With r²SCAN, we obtain for hexagonal TiPo (P6$_{3}$/mmc, #194) a lowest optical phonon at the zone centre (negative if imaginary) of 91.69 cm⁻¹.
With PBEsol, we obtain for orthorhombic NiMgGe$_{2}$ (Cmcm, #63) a lowest optical phonon at the zone centre (negative if imaginary) of 45.81 cm⁻¹.
With EAM (force field), we obtain for tetragonal CuAlCo$_{5}$ (I4mm, #107) (remark: doubtful: it relaxed to a cell whose proportions differ from the given one's by over 8%) a lowest optical phonon at the zone centre (negative if imaginary) of 75.22 cm⁻¹.
With PET-OMat-S (machine-learned potential), we obtain for tetragonal ordered HfIrCoIn$_{0.5}$Al$_{0.5}$ (P$\bar{4}$m2, #115) a lowest optical phonon at the zone centre (negative if imaginary) of 92.33 cm⁻¹.
Calculations on monoclinic In$_{2}$Ag$_{6}$Au$_{3}$ (C2/m, #12) with PBEsol yield a lowest optical phonon at the zone centre (negative if imaginary) of 42.53 cm⁻¹.
With PET-OMAD-S (machine-learned potential), we obtain for trigonal Ga$_{4}$In$_{3}$BSb$_{8}$ (P3m1, #156) a lowest optical phonon at the zone centre (negative if imaginary) of 19.47 cm⁻¹.
With SG4, we obtain for RbAlBiH (P3m1) a lowest optical phonon at the zone centre (negative if imaginary) of 67.40 cm⁻¹.
With SevenNet-l3i5 (machine-learned potential), we obtain for tetragonal SnIn$_{3}$Pd$_{12}$ (P4/mmm, #123) a lowest optical phonon at the zone centre (negative if imaginary) of 46.24 cm⁻¹.
With PBEsol, we obtain for tetragonal CuCaSr$_{4}$ (P4/mmm, #123) a lowest optical phonon at the zone centre (negative if imaginary) of 39.78 cm⁻¹.
With PBEsol, we obtain for tetragonal FeNb$_{2}$O$_{6}$ (ferrous niobate) (P4$_{2}$/mnm, #136) a lowest optical phonon at the zone centre (negative if imaginary) of -164.0 cm⁻¹.
Calculations on orthorhombic VMo$_{2}$HfO$_{8}$ (C222, #21) with PET-OMat-S (machine-learned potential) (remark: not the ground state) yield a lowest optical phonon at the zone centre (negative if imaginary) of 117.8 cm⁻¹.
Calculations on triclinic C$_{14}$H$_{10}$Cl$_{4}$FeO$_{2}$S$_{7}$ (P$\bar{1}$, #2) with rVV10 yield a lowest optical phonon at the zone centre (negative if imaginary) of 24.76 cm⁻¹.
Calculations on monoclinic PbBeMgSiAs$_{4}$ (C2, #5) with PET-MAD-S 1.6+D3(BJ) (machine-learned potential) yield a lowest optical phonon at the zone centre (negative if imaginary) of 40.30 cm⁻¹.
With MACE-MPA-0 (machine-learned potential), we obtain for trigonal ordered Ga$_{0.5}$Al$_{1.5}$NP (P3m1, #156) a lowest optical phonon at the zone centre (negative if imaginary) of 82.38 cm⁻¹.
Calculations on tetragonal C$_{4}$H$_{12}$Cl$_{2}$CoN$_{20}$ (P4nc, #104) (4 GPa) with PET-OMat-S (machine-learned potential) yield a lowest optical phonon at the zone centre (negative if imaginary) of 77.22 cm⁻¹.
With PET-MAD-S 1.6 (machine-learned potential), we obtain for rhombohedral VTi$_{3}$C$_{3}$N (R3m, #160) a lowest optical phonon at the zone centre (negative if imaginary) of 155.0 cm⁻¹.
Calculations on tetragonal RuVHf$_{2}$ (P4/mmm, #123) with PBEsol (remark: not the ground state) yield a lowest optical phonon at the zone centre (negative if imaginary) of 95.68 cm⁻¹.
Calculations on orthorhombic La$_{4}$PTe$_{3}$ (Cmmm, #65) with HSE06 yield a lowest optical phonon at the zone centre (negative if imaginary) of 59.73 cm⁻¹.
Calculations on EuPtAl2 (R3m) with MACE-MPA-0 (machine-learned potential) yield a lowest optical phonon at the zone centre (negative if imaginary) of 83.09 cm⁻¹.
Calculations on Ti4Ag3 (I4/mmm) with MACE-MPA-0 (machine-learned potential) yield a lowest optical phonon at the zone centre (negative if imaginary) of 61.75 cm⁻¹.
With PBEsol, we obtain for Al5P3As2 (C2) a lowest optical phonon at the zone centre (negative if imaginary) of 122.8 cm⁻¹, a mean electronic relative permittivity of 8.809 and a long-wavelength refractive index (mean over directions) of 2.968.
With HISS, we obtain for LuGaSn2 (P4/nmm) a lowest optical phonon at the zone centre (negative if imaginary) of 29.29 cm⁻¹.
Calculations on orthorhombic Os$_{3}$W (Pmmn, #59) with MACE-MPA-0 (machine-learned potential) yield a lowest optical phonon at the zone centre (negative if imaginary) of 99.19 cm⁻¹.
Calculations on MnFeHfSn2 (I-4m2) with PBEsol yield a lowest optical phonon at the zone centre (negative if imaginary) of 65.99 cm⁻¹.
Calculations on tetragonal ZnPt$_{5}$Si (P4/mmm, #123) with PET-OMat-S (machine-learned potential) yield a lowest optical phonon at the zone centre (negative if imaginary) of 56.29 cm⁻¹.
Calculations on cubic NbErPb$_{2}$O$_{6}$ (Fm$\bar{3}$m, #225) with MACE-MPA-0 (machine-learned potential) yield a lowest optical phonon at the zone centre (negative if imaginary) of -185.9 cm⁻¹.
Calculations on cubic TiBa$_{3}$O$_{5}$ (P$\bar{4}$3m, #215) with PBEsol yield a lowest optical phonon at the zone centre (negative if imaginary) of 52.30 cm⁻¹.
Calculations on tetragonal AlCu$_{2}$Ti$_{3}$ (P4/mmm, #123) with HSE06 yield a lowest optical phonon at the zone centre (negative if imaginary) of 97.35 cm⁻¹.
Calculations on tetragonal Ni$_{2}$Ag$_{7}$ (I4/mmm, #139) with PET-OMat-S (machine-learned potential) yield a lowest optical phonon at the zone centre (negative if imaginary) of 39.95 cm⁻¹.
Calculations on monoclinic Ta$_{3}$Bi$_{4}$LiO$_{14}$ (C2/c, #15) with r²SCAN yield a lowest optical phonon at the zone centre (negative if imaginary) of 46.14 cm⁻¹, a mean electronic relative permittivity of 5.487 and a long-wavelength refractive index (mean over directions) of 2.342.
Calculations on rhombohedral Ni$_{2}$IrSi$_{4}$ (R$\bar{3}$m, #166) with HSE06 yield a lowest optical phonon at the zone centre (negative if imaginary) of 91.82 cm⁻¹.
Calculations on rhombohedral CuLuO$_{2}$ (R$\bar{3}$m, #166) with PBEsol yield a lowest optical phonon at the zone centre (negative if imaginary) of 109.9 cm⁻¹.